Computed values

DFT-LDA run on Re2AlB2 (Cmmm), (110) surface, 8.8 Å film finished: work function = 5.10 eV
WC run on MnCo2 (0001) surface (#164), 11.8 Å thick layer (remark: doubtful) finished: work function = 4.69 eV
DFT (PBE) run on Pd, (10-10) film, about 14 Å thick, with Ru for the outermost Pd finished: work function = 4.84 eV
AM05 run on HfMo2S6, 2D slab finished: work function = 5.39 eV
DFT-LDA run on Ti3MoCN (010) surface (#44), 4.2 Å thick layer finished: work function = 3.76 eV
DFT (PBEsol) run on CoNiAl (11-20) surface (#156), 5.2 Å thick layer finished: work function = 4.38 eV
revPBE run on W2MoS6, neutral vacant tungsten site (Va_W) (site 1 of 2) in a sheet, supercell size: 27 atoms finished: work function = 5.34 eV
PBE+D4 run on 4H-Ag (0001) surface, 11.7 Å thick layer (remark: doubtful: the k-mesh, or the interpolation on it, may be too coarse) finished: work function = 4.47 eV [lab value: Ag (phase not stated): work function 4.26 eV (relatively uncertain, photoemission)]
DFT (PBEsol) run on TaCo2Al (110) surface (#123), 9.8 Å thick layer finished: work function = 4.64 eV
r2SCAN meta-GGA run on WCoAl (0001) surface (#151), 8.5 Å thick layer finished: work function = 4.61 eV
DFT (PBE) run on TaNbN2 (010) surface (#26), 17.2 Å thick layer finished: work function = 3.88 eV
DFT (PBEsol) run on RbHg2 (100) surface (#74), 5.3 Å thick layer finished: work function = 2.70 eV